First-principles data

Crystal  Symmetry  Case  observed  Method  Remark  Result
α-SnO  -  isolated sheet, 1 ML  SnO (P4/nmm): electron affinity = 3.8 eV (printed film about 4 nm thick, UPS)  PBE+D3(BJ)  -  electron affinity 2.37 eV
rutile-type ZrO2  -  (1 0 0) facet, 4.9 Å thick  ZrO2 (monoclinic, P21/c): mean surface energy = 1.9 J/m² (surface enthalpy, derived from experimental data)  rigid-ion Morse (force field)  -  surface energy σ 2.48 J/m^2
wurtzite HgTe  -  (10-10) facet, 12.0 Å thick  HgTe (F-43m): ionisation energy = 5.5 eV (photoelectric threshold)  PBE  -  ionisation energy 4.82 eV
Hf2S  #194  (10-10) facet, 11.7 Å thick  -  PBE  -  work function Φ 3.95 eV
RuMoV2  #225  (1 1 0) facet, 6.4 Å thick  -  r2SCAN  -  surface energy σ 3.07 J/m^2
Al4NiRhRu2  #166  neutral Rh on the Ru site, periodic cell with 32 atoms  -  PBE  -  mean radial displacement of the defect's first coordination shell (positive outward) 0.005 angstrom; maximum host-atom displacement 0.027 angstrom
Ga2BiYO6  #146  -  -  MACE-MPA-0 (machine-learned potential)  -  shear modulus (VRH average) 54.96 GPa; Hill Young's modulus EH 143.5 GPa; max. Γ phonon freq. (computed cell) 618.0 cm-1; energy of mixing ΔE_mix (reference states: BiGaO3 and YGaO3, both in space group R3c) 10.52 meV per atom; Voigt-Reuss-Hill Poisson ratio ν_VRH 0.305; longitudinal sound speed in the polycrystalline material 5.201 km s⁻¹
TiHfSr2O6  #87  -  -  PBE  -  density 6.329 g cm⁻³; average nearest-neighbor distance 2.123 angstrom; a-axis lattice constant 5.670 angstrom; unit-cell parameter c 8.121 angstrom; mean interatomic distance between titanium and its 6 nearest neighbouring atoms 1.982 angstrom; mean interatomic distance between hafnium and its 6 nearest neighbouring atoms 2.078 angstrom
Al2NiCo  #4  (1 0 0) facet, 4.6 Å thick  -  r2SCAN  -  calculated energy band gap 0.00 eV
BiFeO2S  P4mm  neutral F interstitial, 30-atom cell  -  HSE06  -  calculated E_gap (HOMO-LUMO) 0.989 eV; total magnetization of the cell 1 μB; maximum atom-resolved spin moment 3.862 μB
NiCo5Mg12  #21  -  -  PBEsol  -  mean interatomic distance between cobalt and its 10 nearest neighbouring atoms 2.630 angstrom
W2Mo2S5Se3  Cm  -  -  r2SCAN+D3(BJ)  -  average spacing between neighboring layers 6.306 angstrom
L10 GaMn  -  (1 1 0) facet, 15.3 Å thick  -  PBE  -  electronic density of states near the Fermi level (within about 0.2 eV) 0.590 states/eV per atom; spin polarization near EF -20.20 %; maximum atom-resolved spin moment 3.152 μB
D022 Al3V  -  (1 0 0) facet, 5.7 Å thick  -  r2SCAN  doubtful: it includes the strain energy of another functional's geometry  surface energy σ 2.02 J/m^2
RhHfSi  #189  -  -  PET-MAD-S 1.6 (machine-learned potential)  -  formation enthalpy -1.11 eV atom⁻¹
β-Ge3N4  P63/m  (0001) surface, 7.7 Å film  -  r2SCAN  doubtful: it includes the strain energy of another functional's geometry  surface energy σ 2.29 J/m^2